Simulation summary

| Crystal | Space group | Case | Theory | Net moment [μB per atom] |
|---|---|---|---|---|
| WMoCo6 | No. 187 | under uniaxial strain of +2% in the [11-20] direction, other dimensions fixed | vdW-DF2 | 0.23 |